DFT results

At the r2SCAN+U level, GaV2O5 (P-1) shows a heat of formation of -2.40 eV/atom.
According to the RPA on formation and cohesion (on r2SCAN's orbitals), BaP3 (C2/m, no. 12) has an atomisation energy per atom within the random phase approximation (RPA) of 3.77 eV/atom and a RPA energy of formation ΔEf of -0.81 eV/atom.